## ordered Sc0.5In0.5N (C2/m, monoclinic)
GGA-PBEsol results
shortest distance from Sc to its first shell of neighbours: 2.221 Å
longest distance from Sc to its first shell of neighbours: 2.303 Å